DFT (r2SCAN) predicts that Sc₃Ni₄Ge₄ (space group Immm) (r2SCAN-relaxed structure, a < b < c) has a ρ₀λ product along a (constant mean free path approximation) of 17.3 ×10⁻¹⁶ Ω m², a (ρ₀λ)_b, constant mean free path of 32.8 ×10⁻¹⁶ Ω m², a product of bulk resistivity and electron mean free path for current along c, with constant mean free path of 23.4 ×10⁻¹⁶ Ω m² and a ρλ product (constant mean free path, from the direction-averaged conductivity) of 22.9 ×10⁻¹⁶ Ω m².

DFT (r2SCAN) predicts that Li₂BaMg₂Si₂ (space group R-3m) (r2SCAN-relaxed structure) (remark: its Fermi surface is small, so slight doping could change this greatly; it has a gap, or nearly one, in some functional, so may be no metal) has a ρ₀λ product along a (constant mean free path approximation) of 275 ×10⁻¹⁶ Ω m², a product of bulk resistivity and electron mean free path for current along c, with constant mean free path of 307 ×10⁻¹⁶ Ω m² and a ρλ product (constant mean free path, from the direction-averaged conductivity) of 285 ×10⁻¹⁶ Ω m².

r2SCAN+SOC predicts that La₁₀Si₈O₃ (space group P6/mmm) (r2SCAN-relaxed structure) has a ρ₀λ product along a (constant mean free path approximation) of 40.0 ×10⁻¹⁶ Ω m², a product of bulk resistivity and electron mean free path for current along c, with constant mean free path of 32.6 ×10⁻¹⁶ Ω m² and a ρλ product (constant mean free path, from the direction-averaged conductivity) of 37.2 ×10⁻¹⁶ Ω m².

LAK predicts that HfRhSn (space group P-62m) (r2SCAN structure) has a ρ₀λ product along a (constant mean free path approximation) of 445 ×10⁻¹⁶ Ω m², a product of bulk resistivity and electron mean free path for current along c, with constant mean free path of 10.3 ×10⁻¹⁶ Ω m² and a ρλ product (constant mean free path, from the direction-averaged conductivity) of 29.5 ×10⁻¹⁶ Ω m².